Simulation summary

LDA run on ordered Na0.5Li0.5SnCl3 [R3, no. 146] (remark: doubtful: it includes the strain energy of another functional's geometry) finished: E_f = -1.48 eV per atom
PET-OMAD-S (machine-learned potential) run on IrSrGe2 [R-3m, no. 166] finished: B0 = 79 GPa
r²SCAN run on TaMgF6 [Fm-3m, no. 225] finished: lowest optical-branch frequency at the BZ center (negative for an imaginary mode) = 13.49 1/cm
LC-ωPBE run on zinc-blende Si0.5Ge0.5, ε_biax = +3.6% in the (111) plane finished: volume per atom = 21.5 Å^3/atom
PBEsol run on K3Rb3OTe2 [Fmm2, no. 42] finished: calculated bandgap = 1.39 eV
r²SCAN run on NaRbS [P4/nmm, no. 129] finished: calculated bandgap = 2.97 eV
PBEsol run on Mo3Ru2N5 [P-6m2, no. 187] (remark: without LO-TO splitting) finished: top zone-centre optical mode = 616 1/cm
r²SCAN run on Al2STe2 [Imm2, no. 44] (remark: doubtful) finished: electron effective mass m* = 0.37 m₀
SevenNet-l3i5+D3(BJ) (machine-learned potential) run on HgBa2O2Br2 [C2/m, no. 12], uniaxially strained by +1.2% along [001] finished: strain-induced change in total energy = 0.468 meV atom⁻¹, uniaxial stress σ (positive in tension) = 0.467 GPa
PBEsol run on Cu2TiGe [P4/mmm, no. 123] finished: direction-averaged resistivity scaling figure of merit (ρ0λ) = 11.74 10⁻¹⁶ Ω m², ρ0λ within the basal plane = 11.38 10⁻¹⁶ Ω m², out-of-plane (c-axis) ρλ product = 12.54 10⁻¹⁶ Ω m², Poisson's ratio (Voigt–Reuss–Hill average) = 0.310, polycrystalline longitudinal sound velocity = 5.509 km/s, shear sound speed (polycrystalline) = 2.889 km/s
PBE0-1/3 run on CdLiVO4 [Cmcm], at 5 GPa finished: calculated bandgap = 6.11 eV
rigid-ion Morse (force field) run on Zn2SiO4 [Pbam, no. 55] finished: B0 = 202 GPa
HSE06 run on RuPdSrGe2 [I-4m2, no. 119], fixed SrNiRuGe2 cell finished: calculated bandgap = 0.00 eV
optB88-vdW run on Al2B3As3Sb2 [Imm2], at 4 GPa finished: calculated bandgap = 0.00 eV
HSE06 run on R-Nb2O5 [C2/m], -1% uniaxial strain along [001] (remark: without LO-TO splitting) finished: top zone-centre optical mode = 838 1/cm; vs experiment: unstrained Nb2O5 (N, C2/m): highest zone-centre phonon = 995 cm⁻¹ (298 K)
LAK run on Ti2Ag [I4/mmm] finished: density of electronic states g(E) within roughly 0.2 eV on either side of the Fermi level = 0.605 states/eV per atom, ⟨vF⟩ = 3.746 10⁵ m/s
PBEsol run on ordered CaGa2Se1.5S2.5 [Pm, no. 6] (remark: doubtful) finished: electron effective mass m* = 0.42 m₀
TPSS run on SrMg3Cd2 [P6/mmm] (remark: doubtful: it includes the strain energy of another functional's geometry) finished: E_f = -0.16 eV per atom
r²SCAN run on ordered Mg0.4Hg0.4Zn0.2S [R3m, no. 160], ε_biax = -2.25% in the (11-20) plane finished: strain-induced change in total energy = 6.861 meV atom⁻¹, avg. in-plane stress (+ = tension) = -2.059 GPa
r²SCAN run on Al2In4P3Sb3 [P3m1, no. 156] finished: lowest optical-branch frequency at the BZ center (negative for an imaginary mode) = 27.94 1/cm
TM run on Ag2Ga2SSe3 [C2] finished: E_f = -0.40 eV per atom
HSE06 run on TaWIr6 [P-6m2] finished: lowest optical-branch frequency at the BZ center (negative for an imaginary mode) = 107.9 1/cm
optPBE-vdW run on AlAuO2 [Pna21, no. 33] finished: reciprocal of the direction-averaged inverse hole effective mass = 2.133 m₀
HSEsol run on CuRh2Mg3 [Cmmm, no. 65] finished: calculated bandgap = 0.00 eV
HSE06+D3(BJ) run on ordered Zr0.5Ti0.5Te2 [P2/m, no. 10] finished: lowest optical-branch frequency at the BZ center (negative for an imaginary mode) = 62.20 1/cm
AM05 run on ordered Mg0.5Cd0.5S0.5Se0.5 [P63mc, no. 186] finished: reciprocal of the direction-averaged inverse hole effective mass = 0.366 m₀
MS0 run on CrV2Ti [P4/mmm, no. 123] finished: volume per atom = 13.6 Å^3/atom
MACE-MPA-0 (machine-learned potential) run on Zn4SSe2Te [Pmm2] finished: E_f = -0.66 eV per atom
r²SCAN run on ordered TiMnAl0.5Ga1.5 [I4mm, no. 107] (remark: doubtful) finished: E_f = -0.38 eV per atom
LDA run on Ti2WGe2Si4 [C222] finished: calculated bandgap = 0.00 eV
r²SCAN run on PbSn2Ta9 [C2/m, no. 12], ε_biax = -1.2% in the (100) plane (remark: without LO-TO splitting) finished: top zone-centre optical mode = 213 1/cm
PBEsol run on Er3Sb2Te [P-3m1, no. 164], fixed Y3Sb2Te cell finished: net magnetization = 1.30 Bohr magnetons per atom